Computed values

formula & symmetry & theory & remark & result \\
\hline
MgCd$_{2}$Te$_{3}$ & Cc, monoclinic & r2SCAN+rVV10 and r2SCAN & signs depend on the cell's orientation & e$_{31}$ component of the piezoelectric stress tensor 0.07 C m⁻²; e$_{32}$ component of the piezoelectric stress tensor 0.06 C m⁻²; e$_{33}$ component of the piezoelectric stress tensor -0.13 C m⁻²; e$_{35}$ component of the piezoelectric stress tensor 0.00 C m⁻² \\
MgAl$_{2}$Te$_{2}$Se$_{2}$ & P1, triclinic & r2SCAN+rVV10 and r2SCAN & signs depend on the cell's orientation & e$_{31}$ component of the piezoelectric stress tensor -0.03 C m⁻²; e$_{32}$ component of the piezoelectric stress tensor 0.02 C m⁻²; e$_{33}$ component of the piezoelectric stress tensor -0.01 C m⁻²; e$_{34}$ component of the piezoelectric stress tensor 0.04 C m⁻²; e$_{35}$ component of the piezoelectric stress tensor 0.02 C m⁻²; e$_{36}$ component of the piezoelectric stress tensor -0.16 C m⁻² \\
Cd$_{2}$Zn$_{2}$TeSe$_{3}$ & C2, monoclinic & r2SCAN+rVV10 and r2SCAN & signs depend on the cell's orientation & e$_{14}$ component of the piezoelectric stress tensor -0.06 C m⁻²; e$_{16}$ component of the piezoelectric stress tensor 0.11 C m⁻²; e$_{21}$ component of the piezoelectric stress tensor 0.12 C m⁻²; e$_{22}$ component of the piezoelectric stress tensor 0.02 C m⁻²; e$_{23}$ component of the piezoelectric stress tensor -0.09 C m⁻²; e$_{25}$ component of the piezoelectric stress tensor -0.07 C m⁻² \\
Ga(IO3)3 & P63 & DFT (r2SCAN) & signs depend on the cell's orientation & e$_{14}$ component of the piezoelectric stress tensor -0.03 C m⁻²; e$_{15}$ component of the piezoelectric stress tensor 0.92 C m⁻²; e$_{31}$ component of the piezoelectric stress tensor 0.82 C m⁻²; e$_{33}$ component of the piezoelectric stress tensor 1.21 C m⁻² \\
BeCdSn$_{2}$As$_{4}$ & I-42m, tetragonal & r2SCAN+rVV10 and r2SCAN & signs depend on the cell's orientation & e$_{14}$ component of the piezoelectric stress tensor -0.01 C m⁻²; e$_{36}$ component of the piezoelectric stress tensor 0.09 C m⁻² \\
CaY$_{4}$S$_{7}$ & Cm, monoclinic & DFT (r2SCAN) & signs depend on the cell's orientation & e$_{11}$ component of the piezoelectric stress tensor -0.28 C m⁻²; e$_{12}$ component of the piezoelectric stress tensor 0.04 C m⁻²; e$_{13}$ component of the piezoelectric stress tensor -0.13 C m⁻²; e$_{15}$ component of the piezoelectric stress tensor -0.65 C m⁻²; e$_{24}$ component of the piezoelectric stress tensor -0.02 C m⁻²; e$_{26}$ component of the piezoelectric stress tensor 0.01 C m⁻² \\
Zn$_{3}$InAlSe$_{6}$ & R3, rhombohedral & r2SCAN+rVV10 and r2SCAN & signs depend on the cell's orientation & e$_{11}$ component of the piezoelectric stress tensor 0.08 C m⁻²; e$_{14}$ component of the piezoelectric stress tensor 0.03 C m⁻²; e$_{15}$ component of the piezoelectric stress tensor -0.11 C m⁻²; e$_{22}$ component of the piezoelectric stress tensor -0.02 C m⁻²; e$_{31}$ component of the piezoelectric stress tensor -0.10 C m⁻²; e$_{33}$ component of the piezoelectric stress tensor 0.10 C m⁻² \\
MgW$_{4}$O$_{12}$ & P1, triclinic & r2SCAN+U and HSE06 & signs depend on the cell's orientation & e$_{21}$ component of the piezoelectric stress tensor -1.29 C m⁻²; e$_{22}$ component of the piezoelectric stress tensor -1.87 C m⁻²; e$_{23}$ component of the piezoelectric stress tensor 1.93 C m⁻²; e$_{24}$ component of the piezoelectric stress tensor 0.05 C m⁻²; e$_{25}$ component of the piezoelectric stress tensor -0.07 C m⁻²; e$_{26}$ component of the piezoelectric stress tensor 0.80 C m⁻² \\
Mg2ZnP2 & P3m1 & DFT (r2SCAN) & signs depend on the cell's orientation & e$_{15}$ component of the piezoelectric stress tensor -0.74 C m⁻²; e$_{22}$ component of the piezoelectric stress tensor -0.01 C m⁻²; e$_{31}$ component of the piezoelectric stress tensor 0.55 C m⁻²; e$_{33}$ component of the piezoelectric stress tensor -2.10 C m⁻² \\
CuMn$_{2}$InSe$_{4}$ & I-42m, tetragonal & r2SCAN+rVV10 and HSE06 & signs depend on the cell's orientation & e$_{14}$ component of the piezoelectric stress tensor 0.10 C m⁻²; e$_{36}$ component of the piezoelectric stress tensor 0.14 C m⁻² \\
MnGa2Te3S & P1 & r2SCAN+rVV10 and PBEsol+U & signs depend on the cell's orientation & e$_{11}$ component of the piezoelectric stress tensor 0.05 C m⁻²; e$_{12}$ component of the piezoelectric stress tensor 0.01 C m⁻²; e$_{13}$ component of the piezoelectric stress tensor 0.03 C m⁻²; e$_{14}$ component of the piezoelectric stress tensor 0.03 C m⁻²; e$_{15}$ component of the piezoelectric stress tensor 0.04 C m⁻²; e$_{16}$ component of the piezoelectric stress tensor -0.02 C m⁻² \\
MnRhSnO$_{6}$ & P4$_{2}$nm, tetragonal & PBEsol+U & signs depend on the cell's orientation & e$_{15}$ component of the piezoelectric stress tensor 0.05 C m⁻²; e$_{31}$ component of the piezoelectric stress tensor 0.08 C m⁻²; e$_{33}$ component of the piezoelectric stress tensor -0.01 C m⁻² \\
Mg3CdO4 & Pmn21 & DFT (r2SCAN) & signs depend on the cell's orientation & e$_{15}$ component of the piezoelectric stress tensor 0.42 C m⁻²; e$_{24}$ component of the piezoelectric stress tensor 0.43 C m⁻²; e$_{31}$ component of the piezoelectric stress tensor 0.65 C m⁻²; e$_{32}$ component of the piezoelectric stress tensor 0.67 C m⁻²; e$_{33}$ component of the piezoelectric stress tensor -1.52 C m⁻² \\
BaSi4O9 & P321 & DFT (r2SCAN) & signs depend on the cell's orientation & e$_{11}$ component of the piezoelectric stress tensor -0.01 C m⁻²; e$_{14}$ component of the piezoelectric stress tensor -0.02 C m⁻² \\
ordered InAs$_{0.5}$P$_{0.5}$ & I-42d, tetragonal & r2SCAN+rVV10 and r2SCAN & signs depend on the cell's orientation & e$_{14}$ component of the piezoelectric stress tensor 0.02 C m⁻²; e$_{36}$ component of the piezoelectric stress tensor 0.02 C m⁻² \\
Cu$_{3}$GaAl$_{2}$Se$_{6}$ & C2, monoclinic & DFT (r2SCAN) & signs depend on the cell's orientation & e$_{34}$ component of the piezoelectric stress tensor 0.03 C m⁻²; e$_{36}$ component of the piezoelectric stress tensor 0.02 C m⁻² \\